Simulation summary

formula; symmetry; theory; result
ordered Zn0.5Cd0.5S0.5Se0.375Te0.125; Pm; GGA-PBE; "average distance from Cd to its 4 nearest neighbors 2.631 angstrom; average distance from Zn to its 4 nearest neighbors 2.471 angstrom"
Zn2Cd2SSeTe2; Pm; GGA-PBEsol; "average distance from Cd to its 4 nearest neighbors 2.687 angstrom; average distance from Zn to its 4 nearest neighbors 2.530 angstrom"
ordered PbCd1.5Hg0.5SeTe2; Cm; r²SCAN; "average distance from Cd to its 4 nearest neighbors 2.810 angstrom; average distance from Hg to its 4 nearest neighbors 2.859 angstrom"
ordered Mg0.375Cd0.125Hg0.25Zn0.25Te; C2; GGA-PBE; "average distance from Cd to its 4 nearest neighbors 2.866 angstrom; average distance from Mg to its 4 nearest neighbors 2.816 angstrom"
Cd5HgS6; Pm; GGA-PBEsol; average distance from Cd to its 4 nearest neighbors 2.526 angstrom
Mg3Cd3SeTe5; Cm; GGA-PBEsol; "average distance from Cd to its 4 nearest neighbors 2.782 angstrom; average distance from Mg to its 4 nearest neighbors 2.758 angstrom"
ordered Mg0.5Cd0.125Hg0.125Zn0.25S; Cm; GGA-PBEsol; "average distance from Cd to its 4 nearest neighbors 2.510 angstrom; average distance from Hg to its 4 nearest neighbors 2.532 angstrom"
MgCdZn2Si2O8; C2; GGA-PBEsol; "average distance from Cd to its 4 nearest neighbors 2.135 angstrom; average distance from Mg to its 4 nearest neighbors 2.009 angstrom"
Mg3Cd5S8; Pm; LDA; average distance from Cd to its 4 nearest neighbors 2.495 angstrom
ordered Mg0.25Zn0.625Cd0.125O; P1; r²SCAN; average distance from Cd to its 4 nearest neighbors 2.174 angstrom
MgCdHgTe3; C222; r²SCAN; average distance from Cd to its 4 nearest neighbors 2.839 angstrom
MgCd2Se2S; P21; r²SCAN; "average distance from Cd to its 4 nearest neighbors 2.620 angstrom; average distance from Mg to its 4 nearest neighbors 2.536 angstrom"